Within RPBE on r²SCAN geometries, Ga diffusing by the vacancy mechanism in TiSi (Pnma, orthorhombic) (on Si's site, paired with a vacancy of Si, axes b < c < a) (remark: not checked against measurements; activation energies built on it missed their lab check) is found to have an energy barrier for migration parallel to [100] of 2.71 eV, an upper bound on the 3D migration barrier of 2.84 eV and a highest saddle-point energy for solute jumps, relative to the most stable solute–vacancy pair of 2.58 eV. P hopping between interstitial positions in cuprite Cu2O (path: the lowest for long-range travel, charge +1) was studied in PBEsol (remark: not checked against measurements), where its migration energy ΔEm equals 1.13 eV. Within RPBE on r²SCAN geometries, K diffusing by the vacancy mechanism in Ti (P6_3/mmc, hexagonal) (on Ti's site, paired with a vacancy of Ti) (remark: not checked against measurements; a structure wasn't relaxed in its final electronic state) is found to have a migration barrier in all three dimensions of 1.27 eV, a highest saddle-point energy for solute jumps, relative to the most stable solute–vacancy pair of 1.29 eV and an impurity–vacancy binding energy (positive if attractive) of 1.12 eV. Within RPBE, diffusion of the pair of substitutional Mn and a vacancy on Si sites in bulk MnP-type NiSi (remark: not checked against measurements) is found to have an activation barrier for migration of 1.16 eV. Within PBEsol on r²SCAN geometries, Au diffusing by the vacancy mechanism in TaB2 (P6/mmm, hexagonal) (on Ta's site, paired with a vacancy of Ta) (remark: not checked against measurements; activation energies built on it missed their lab check) is found to have a migration barrier within the (001) plane of 5.94 eV, an upper bound on the 3D migration barrier of 8.24 eV and a highest saddle-point energy for solute jumps, relative to the most stable solute–vacancy pair of 5.94 eV. Within optB86b-vdW on r²SCAN geometries, Be diffusing by the vacancy mechanism in Cu (Fm-3m, cubic) (on Cu's site, paired with a vacancy of Cu) (remark: not checked against measurements) is found to have a migration barrier in all three dimensions of 0.56 eV, a highest saddle-point energy for solute jumps, relative to the most stable solute–vacancy pair of 0.55 eV and an impurity–vacancy binding energy (positive if attractive) of 0.02 eV. Within RPBE on r²SCAN geometries, Ag migration by the vacancy mechanism in RuTi (Pm-3m) (on Ti's site, paired with a vacancy of Ti) (remark: not checked against measurements; an upper bound; activation energies built on it missed their lab check) is found to have a migration barrier in all three dimensions of 2.37 eV and a highest saddle-point energy for solute jumps, relative to the most stable solute–vacancy pair of 2.13 eV. Ti migration by the vacancy mechanism in TaN (P-62m) (on Ta's site, paired with a vacancy of Ta) was studied in PBEsol on r²SCAN geometries (remark: not checked against measurements; activation energies built on it missed their lab check), where its migration barrier within the (001) plane equals 3.92 eV, its upper bound on the 3D migration barrier equals 4.13 eV and its highest saddle-point energy for solute jumps, relative to the most stable solute–vacancy pair equals 2.91 eV. Sb diffusing by the vacancy mechanism in Ni2Al3 (P-3m1, trigonal) (starting from Sb on Ni's site and a vacancy of Ni, whose lowest pair has Sb moved to Al's site) was studied in r2SCAN (remark: not checked against measurements; an upper bound; activation energies built on it missed their lab check), where its migration barrier within the (001) plane equals 2.84 eV, its upper bound on the 3D migration barrier equals 3.07 eV and its highest saddle-point energy for solute jumps, relative to the most stable solute–vacancy pair equals 2.34 eV. diffusion of the Al vacancy along the coincidence interface of Al-terminated θ-CuAl2(001) with N-terminated WC-type TaN(0001) (matched at 3:15 surface cells, rotated by 15°, TaN strained by 0.1% and -3.7%) was studied in r2SCAN (remark: this method missed its lab check; an idealized interface), where its barrier height for diffusive migration along [010] equals 1.49 eV, its barrier height for diffusive migration along [-100] equals 1.49 eV, its lowest activation energy for migration along the boundary minus that in the bulk equals 0.94 eV and its migration barrier in the easiest direction minus the bulk's, plus the segregation energy equals -0.10 eV. Within PBEsol, H migration by the interstitial mechanism in cubic Sc2O3 (Ia-3) (path: the lowest for long-range travel, charge -1) (remark: not checked against measurements) is found to have a migration energy ΔEm of 1.42 eV. Within PBEsol on r²SCAN geometries, Ta hopping between interstitial positions in IrSi (Pnma, orthorhombic) (axes b < a < c) (remark: not checked against measurements) is found to have an energy barrier for migration parallel to [010] of 1.57 eV, a migration barrier within the (100) plane of 1.95 eV, a migration barrier in all three dimensions of 1.95 eV, a solution energy at the highest saddle point, relative to bulk Ta of 3.96 eV, an energy of the true interstitial relative to the lowest-energy configuration, in which it occupies a host site of 1.08 eV and a direct interstitial hopping barrier (no intermediate substitutional configuration) of 0.81 eV. Within RPBE on r²SCAN geometries, Os diffusing by the vacancy mechanism in NbN (P-6m2, hexagonal) (on Nb's site, paired with a vacancy of Nb) (remark: not checked against measurements; activation energies built on it missed their lab check) is found to have a migration barrier within the (001) plane of 3.48 eV, an upper bound on the 3D migration barrier of 4.09 eV and a highest saddle-point energy for solute jumps, relative to the most stable solute–vacancy pair of 3.22 eV. Within PBEsol on r²SCAN geometries, Ag migration by the interstitial mechanism in Ni2Si (Pnma) (axes b < a < c) (remark: not checked against measurements; the whole cell distorts, so it may depend on the cell's size) is found to have an energy barrier for migration parallel to [010] of 1.39 eV, a migration barrier within the (100) plane of 1.61 eV, a migration barrier in all three dimensions of 1.67 eV and a solution energy at the highest saddle point, relative to bulk Ag of 6.16 eV. Os migration by the interstitial mechanism in Ta4N3 (I4/mmm) (vacancy-ordered rock-salt structure) was studied in r2SCAN (remark: not checked against measurements; the ideal crystal is unstable in this method), where its migration barrier within the (001) plane equals 2.87 eV, its upper bound on the 3D migration barrier equals 3.42 eV and its solution energy at the highest saddle point, relative to bulk Os equals 9.99 eV. Within PBEsol, diffusion of the Ir vacancy along the coincidence interface of IrAl(110) with O-terminated α-quartz SiO2(0001) (matched at 10:6 surface cells, rotated by 0°, SiO2 strained by 1.4% and -0.6%) (remark: the same calculation in r2SCAN missed its lab check; an idealized interface) is found to have a barrier height for diffusive migration along [001] of 3.42 eV, a barrier height for diffusive migration along [1-10] of 2.76 eV, a lowest activation energy for migration along the boundary minus that in the bulk of -1.81 eV and a migration barrier in the easiest direction minus the bulk's, plus the segregation energy of -1.99 eV. Within optB86b-vdW on r²SCAN geometries, Ir diffusing by the vacancy mechanism in RuAl (Pm-3m, cubic) (on Al's site, paired with a vacancy of Al) (remark: not checked against measurements; an upper bound; activation energies built on it missed their lab check) is found to have a migration barrier in all three dimensions of 3.81 eV and a highest saddle-point energy for solute jumps, relative to the most stable solute–vacancy pair of 2.06 eV. Cd hopping between interstitial positions in Ta4N5 (I4/m, tetragonal) was studied in r2SCAN (remark: not checked against measurements; a lower path may be missing), where its energy barrier for migration parallel to [001] equals 3.77 eV, its upper bound on the 3D migration barrier equals 4.88 eV and its solution energy at the highest saddle point, relative to bulk Cd equals 8.14 eV. Si diffusing by the vacancy mechanism in MoC (P-6m2, hexagonal) (on C's site, paired with a vacancy of C) was studied in r2SCAN (remark: not checked against measurements; activation energies built on it missed their lab check), where its migration barrier within the (001) plane equals 2.58 eV, its upper bound on the 3D migration barrier equals 5.05 eV and its highest saddle-point energy for solute jumps, relative to the most stable solute–vacancy pair equals 1.75 eV. Ir diffusing by the vacancy mechanism in Ta (Im-3m, cubic) (on Ta's site, paired with a vacancy of Ta) was studied in r2SCAN (remark: not checked against measurements), where its migration barrier in all three dimensions equals 2.20 eV, its highest saddle-point energy for solute jumps, relative to the most stable solute–vacancy pair equals 2.20 eV and its impurity–vacancy binding energy (positive if attractive) equals 0.35 eV. Vanadium hopping between interstitial positions in NbSi2 (P6_222, hexagonal) was studied in PBEsol on r²SCAN geometries (remark: not checked against measurements), where its migration barrier in all three dimensions equals 1.06 eV and its solution energy at the highest saddle point, relative to bulk V equals 4.51 eV. Y diffusing by the vacancy mechanism in TiAl3 (I4/mmm, tetragonal) (on Al's site, paired with a vacancy of Al) was studied in optB86b-vdW on r²SCAN geometries (remark: not checked against measurements; activation energies built on it missed their lab check), where its migration barrier within the (001) plane equals 1.48 eV, its upper bound on the 3D migration barrier equals 2.09 eV and its highest saddle-point energy for solute jumps, relative to the most stable solute–vacancy pair equals 1.48 eV. Re migration by the vacancy mechanism in NiAl (Pm-3m) (on Al's site, paired with a vacancy of Al) was studied in PBEsol on r²SCAN geometries (remark: not checked against measurements; an upper bound; activation energies built on it missed their lab check), where its migration barrier in all three dimensions equals 2.33 eV and its highest saddle-point energy for solute jumps, relative to the most stable solute–vacancy pair equals 1.71 eV. Within PBEsol on r²SCAN geometries, Nb hopping between interstitial positions in Ti3SiC2 (P6_3/mmc, hexagonal) (remark: not checked against measurements; a lower, disordered structure isn't counted) is found to have a migration barrier within the (001) plane of 0.42 eV, a solution energy at the highest saddle point, relative to bulk Nb of 2.95 eV, an energy of the true interstitial relative to the lowest-energy configuration, in which it occupies a host site of 0.09 eV and a direct interstitial hopping barrier (no intermediate substitutional configuration) of 0.97 eV. Ge diffusing by the vacancy mechanism in IrAl (Pm-3m, cubic) (on Al's site, paired with a vacancy of Al) was studied in RPBE on r²SCAN geometries (remark: not checked against measurements; an upper bound; activation energies built on it missed their lab check), where its migration barrier in all three dimensions equals 2.23 eV and its highest saddle-point energy for solute jumps, relative to the most stable solute–vacancy pair equals 1.37 eV. Within r2SCAN, Sb hopping between interstitial positions in TiSi2 (Cmcm, orthorhombic) (axes a < c < b) (remark: not checked against measurements) is found to have an energy barrier for migration parallel to [001] of 2.37 eV, a migration barrier within the (010) plane of 2.48 eV, an upper bound on the 3D migration barrier of 3.94 eV and a solution energy at the highest saddle point, relative to bulk Sb of 8.68 eV. Within RPBE, the Si adatom on Si/W-terminated C11b WSi2(103) (ideal cut) (remark: the same calculation in r2SCAN missed its lab check on pure metals' adatoms; this ideal face wouldn't be stable in equilibrium) is found to have an Em∥, migration barrier in the [010] direction of 0.35 eV, a hopping barrier along [010] measured from the deepest metastable state on the hop path of 0.08 eV, a barrier height for migration crosswise to [010] of 0.83 eV and a hopping barrier across [010] measured from the deepest metastable state on the hop path of 0.74 eV. Ge migration by the vacancy mechanism in WC (P-6m2) (on C's site, paired with a vacancy of C) was studied in optB86b-vdW on r²SCAN geometries (remark: not checked against measurements; activation energies built on it missed their lab check), where its migration barrier within the (001) plane equals 3.56 eV, its upper bound on the 3D migration barrier equals 5.92 eV and its highest saddle-point energy for solute jumps, relative to the most stable solute–vacancy pair equals 3.05 eV. Cd hopping between interstitial positions in Nb2N (P-31m, trigonal) was studied in PBEsol on r²SCAN geometries (remark: not checked against measurements), where its migration barrier within the (001) plane equals 1.39 eV, its upper bound on the 3D migration barrier equals 3.13 eV and its solution energy at the highest saddle point, relative to bulk Cd equals 8.81 eV. Within HSE06 on r²SCAN geometries, Mo diffusing by the vacancy mechanism in NbB2 (P6/mmm, hexagonal) (on Nb's site, paired with a vacancy of Nb) (remark: not checked against measurements; a hybrid on so coarse a k-mesh is unreliable in a metal; activation energies built on it missed their lab check) is found to have a migration barrier within the (001) plane of 5.64 eV. Within RPBE on r²SCAN geometries, Co migration by the vacancy mechanism in NbAl3 (I4/mmm) (on Al's site, paired with a vacancy of Al) (remark: not checked against measurements; activation energies built on it missed their lab check) is found to have a migration barrier within the (001) plane of 1.20 eV, an upper bound on the 3D migration barrier of 1.36 eV and a highest saddle-point energy for solute jumps, relative to the most stable solute–vacancy pair of 1.20 eV. K migration by the vacancy mechanism in ZrB2 (P6/mmm) (on Zr's site, paired with a vacancy of Zr) was studied in RPBE on r²SCAN geometries (remark: not checked against measurements; activation energies built on it missed their lab check), where its migration barrier within the (001) plane equals 4.90 eV, its upper bound on the 3D migration barrier equals 7.79 eV and its highest saddle-point energy for solute jumps, relative to the most stable solute–vacancy pair equals 1.67 eV.